Computed values

We ran RPBE on In3Al2GaP3As3 (space group No. 8) (remark: doubtful: it includes the strain energy of another functional's geometry) and found that its InAlPAs–InGaPAs mixing energy (R3m endmembers as reference) is 1.350 meV atom⁻¹.